bare Mo(110) versus amorphous SiO2 with 4.1 OH per nm², initial uptake of bis(cyclopentadienyl)dihydridomolybdenum after the inhibitor acetylacetone (enol) (100 Pa; a layer with a one-molecule gap in each cell wherever it stays), precursor at 10 Pa by transition-state theory on rev-vdW-DF2//r2SCAN+rVV10 (no better than guessing on published processes) (remark: this method missed its lab check on sticking probabilities; first steps on ideal surfaces, not a film's selectivity; one patch of a glass that a learned potential made; the slab has a lower form; this approach missed its lab check on selectivity; uptake on Mo(110) may be too high; uptake on SiO2 may be too high) -> log10 of the uptake rate on Mo(110) over that on SiO2 (350 °C) -8.2